Calculated properties

Mg2Rh3Si (space group P63/mmc, no. 194) by r2SCAN meta-GGA → K0 158 GPa
Ga2Mg4Sr (space group Cmmm, no. 65) by r2SCAN meta-GGA → K0 43 GPa